When the band of the bend of OH bonded to Si (the higher in wavenumber of 2 such; one mode per cell) at the reacting site after the step Hf-O-H* + InMe3 → Hf-O-InMe2* + CH4 (earlier: HfCl4 binds at O-H and loses Cl as HCl, then H2O replaces the grafted group's Cl with OH, releasing HCl (three times)) on α-cristobalite SiO2(101) with 4.9 single silanols per nm² (1.6 nm² cell) is calculated with r2SCAN+rVV10 (remark: the product may have lower forms), the band composition (share of the assigned motion) is 68 %.